Simulation summary

Nb2VWAl2 (space group #12) by MACE-MPA-0 (machine-learned potential) → cell volume per atom 16.3 Å³/atom
Sc3Co6Cd2In (space group #12) by PBEsol → compression modulus 142 GPa
SrCuYSe3 (space group #11), fixed SrCuBiSe3 cell by HSE06 → calculated minimum direct band gap 1.620 eV
CrMn2Ni (space group #225), +3.6% (001) biaxial strain by r2SCAN (remark: without LO-TO splitting) → maximum zone-center phonon frequency (no LO-TO splitting) 272 cm-1
RbK2ScBr6 (space group #146) by r2SCAN → ΔH_f -2.09 eV/atom
3R-CuInO2, [11-20] axis strained uniaxially by +1.5% by HSE06 → calculated band gap 1.69 eV
HfTi2GaB (space group #123) by BEEF-vdW → calculated band gap 0.00 eV
ordered BaTe0.2Se0.8 (space group #71) by HSE06 → calculated minimum direct band gap 2.678 eV
Sr3BPO3 (space group P63/mmc), on the lattice of Ba3BPO3 by DD-r2SCANH → calculated minimum direct band gap 3.063 eV
ZrVO4 (space group Pc) by HSE06 → calculated band gap 2.53 eV
ZnTa3B8 (space group #191) by PBEsol → calculated band gap 0.00 eV
BaCa2MgO (space group #123) by OFR2 → mean density of states in a window of roughly ±0.2 eV centred on E_F 0.521 states/eV per atom
CaZnGe (space group P4/nmm), on the lattice of CaZnSn by HSEsol → mean density of states in a window of roughly ±0.2 eV centred on E_F 0.147 states/eV per atom
Pb2Sn2Se2STe (space group Cm), +2% biaxial strain in the (001) plane by HSE06 → calculated band gap 0.55 eV
TiSiO4 (space group #186) by HSE06 → cell volume per atom 20.3 Å³/atom
Zr2PtAl3 (space group #156) by r2SCAN+SOC → cell volume per atom 18.1 Å³/atom